First-principles data

Crystal, Case, Functional, Remark, Result
a-Si3N4 with an areal density of 4.3 per nm² for NH2 and 4.3 per nm² for NH, "bis(acetylacetonato)dioxomolybdenum adsorbed on a full inhibitor layer of acetic acid (bound by AcOH + NH2* → C2H3O2* + NH3; 4.3 per nm²), less one molecule per cell,, 1.16 nm² of surface per supercell", transition-state theory on rev-vdW-DF2//r2SCAN+rVV10, not checked against measurements; crowded by its periodic images; one patch of a glass that a learned potential made; the slab has a lower form; with estimated vibrations, Arrhenius activation energy of molecular desorption at 250 °C 0.78 eV; decadic logarithm of the molecular desorption rate constant in s⁻¹ at 150 °C 9.2; decadic logarithm of the molecular desorption rate constant in s⁻¹ at 250 °C 11.0; decadic logarithm of the molecular desorption rate constant in s⁻¹ at 350 °C 12.2
amorphous SiO2 slab terminated by 4.1 F per nm², "aniline adsorbed, 1.45 nm² of surface per supercell", transition-state theory on r2SCAN+rVV10, not checked against measurements; one patch of a glass that a learned potential made; the slab has a lower form, Arrhenius activation energy of molecular desorption at 250 °C 0.59 eV; log10 of the frequency factor for molecular desorption in s⁻¹ at 250 °C 17.0; decadic logarithm of the molecular desorption rate constant in s⁻¹ at 150 °C 10.0; decadic logarithm of the molecular desorption rate constant in s⁻¹ at 250 °C 11.3; decadic logarithm of the molecular desorption rate constant in s⁻¹ at 350 °C 12.2; decadic logarithm of the molecular desorption rate constant in s⁻¹ at 450 °C 12.8
bare (100) face of TiN, "acetone adsorbed, 1.16 nm² of surface per supercell", transition-state theory on optB88-vdW//r2SCAN+rVV10, not checked against measurements, Arrhenius activation energy of molecular desorption at 250 °C 1.10 eV; decadic logarithm of the molecular desorption rate constant in s⁻¹ at 150 °C 5.8; decadic logarithm of the molecular desorption rate constant in s⁻¹ at 250 °C 8.3; decadic logarithm of the molecular desorption rate constant in s⁻¹ at 350 °C 10.0; decadic logarithm of the molecular desorption rate constant in s⁻¹ at 450 °C 11.2
amorphous HfO2 surface bearing 6.7 OH groups per nm², "dichlorobis(cyclopentadienyl)hafnium adsorbed, 1.19 nm² of surface per supercell", transition-state theory on r2SCAN+rVV10, not checked against measurements; one patch of a glass that a learned potential made, Arrhenius activation energy of molecular desorption at 250 °C 1.23 eV; log10 of the frequency factor for molecular desorption in s⁻¹ at 250 °C 17.6; decadic logarithm of the molecular desorption rate constant in s⁻¹ at 150 °C 2.9; decadic logarithm of the molecular desorption rate constant in s⁻¹ at 250 °C 5.8; decadic logarithm of the molecular desorption rate constant in s⁻¹ at 350 °C 7.7; decadic logarithm of the molecular desorption rate constant in s⁻¹ at 450 °C 9.0
bare W(110), "HfCl4 adsorbed on a full inhibitor layer of (dimethylamino)dimethyl(octyl)silane (bound by SiMe2(nOct)(NMe2) → SiC11H26N* + CH3*; 1.3 per nm²), 1.48 nm² cell", transition-state theory on r2SCAN+rVV10, not checked against measurements; it binds more strongly between the inhibitors; rates may be too high at low temperature; with estimated vibrations, Arrhenius activation energy of molecular desorption at 250 °C 0.42 eV; log10 of the frequency factor for molecular desorption in s⁻¹ at 250 °C 16.5; decadic logarithm of the molecular desorption rate constant in s⁻¹ at 150 °C 11.4; decadic logarithm of the molecular desorption rate constant in s⁻¹ at 250 °C 12.4; decadic logarithm of the molecular desorption rate constant in s⁻¹ at 350 °C 13.0
amorphous TiO2 surface bearing 4.1 OH groups per nm², "tricarbonyl(trimethylenemethane)ruthenium adsorbed on a full inhibitor layer of butanethiol (bound by BuSH + OH* → C4H9S* + H2O; 2.7 per nm²), 1.46 nm² of surface per supercell", transition-state theory on optB88-vdW//r2SCAN+rVV10, not checked against measurements; one patch of a glass that a learned potential made; with estimated vibrations, Arrhenius activation energy of molecular desorption at 250 °C 0.84 eV; decadic logarithm of the molecular desorption rate constant in s⁻¹ at 150 °C 7.6; decadic logarithm of the molecular desorption rate constant in s⁻¹ at 250 °C 9.5; decadic logarithm of the molecular desorption rate constant in s⁻¹ at 350 °C 10.8
amorphous Al2O3 surface bearing 7.2 OH groups per nm², "trimethylaluminium adsorbed on a full inhibitor layer of acetic acid (bound by AcOH + OH* → C2H3O2* + H2O; 5.4 per nm²), less one molecule per cell,, 1.11 nm² of surface per supercell", transition-state theory on ωB97M-V//r2SCAN+rVV10, not checked against measurements; one patch of a glass that a learned potential made; the reference layer relaxed to a lower form; the slab has a lower form; with estimated vibrations, Arrhenius activation energy of molecular desorption at 250 °C 1.50 eV; decadic logarithm of the molecular desorption rate constant in s⁻¹ at 150 °C 1.4; decadic logarithm of the molecular desorption rate constant in s⁻¹ at 250 °C 4.9; decadic logarithm of the molecular desorption rate constant in s⁻¹ at 350 °C 7.2
clean Mo(110) surface, "tricarbonyl(1,3-cyclohexadiene)ruthenium adsorbed, 1.12 nm² of surface per supercell", transition-state theory on rev-vdW-DF2//r2SCAN+rVV10, this method missed its lab check on desorption, Arrhenius activation energy of molecular desorption at 250 °C 5.12 eV; decadic logarithm of the molecular desorption rate constant in s⁻¹ at 150 °C -39.6; decadic logarithm of the molecular desorption rate constant in s⁻¹ at 250 °C -27.9; decadic logarithm of the molecular desorption rate constant in s⁻¹ at 350 °C -20.0; decadic logarithm of the molecular desorption rate constant in s⁻¹ at 450 °C -14.3
clean Pt(111) surface, "tricarbonyl(2,3-dimethylbutadiene)ruthenium adsorbed, 1.07 nm² of surface per supercell", transition-state theory on optB88-vdW//r2SCAN+rVV10, not checked against measurements; its electronic state is in doubt; the adsorbed molecule has a nearly broken bond, Arrhenius activation energy of molecular desorption at 250 °C 2.38 eV; decadic logarithm of the molecular desorption rate constant in s⁻¹ at 150 °C -8.3; decadic logarithm of the molecular desorption rate constant in s⁻¹ at 250 °C -2.9; decadic logarithm of the molecular desorption rate constant in s⁻¹ at 350 °C 0.8; decadic logarithm of the molecular desorption rate constant in s⁻¹ at 450 °C 3.4
bare Ru(0001), "tetrakis(dimethylamido)hafnium adsorbed on a full inhibitor layer of (dimethylamino)trimethylsilane (bound by SiMe3(NMe2) → SiC5H14N* + ½ H2; 1.9 per nm²), less one molecule per cell,, 1.57 nm² cell", transition-state theory on rev-vdW-DF2//r2SCAN+rVV10, not checked against measurements; with estimated vibrations, Arrhenius activation energy of molecular desorption at 250 °C 1.67 eV; decadic logarithm of the molecular desorption rate constant in s⁻¹ at 150 °C 3.7; decadic logarithm of the molecular desorption rate constant in s⁻¹ at 250 °C 7.5; decadic logarithm of the molecular desorption rate constant in s⁻¹ at 350 °C 10.1
"hydroxylated monoclinic ZrO2(-111), with 4.5 bridging OH per nm²", "dicarbonyl(methylcyclopentadienyl)(nitrosyl)molybdenum adsorbed, 1.33 nm² cell", transition-state theory on HSE06-D3(BJ)//r2SCAN+rVV10, not checked against measurements, Arrhenius activation energy of molecular desorption at 250 °C 1.11 eV; decadic logarithm of the molecular desorption rate constant in s⁻¹ at 150 °C 5.7; decadic logarithm of the molecular desorption rate constant in s⁻¹ at 250 °C 8.2; decadic logarithm of the molecular desorption rate constant in s⁻¹ at 350 °C 9.9; decadic logarithm of the molecular desorption rate constant in s⁻¹ at 450 °C 11.1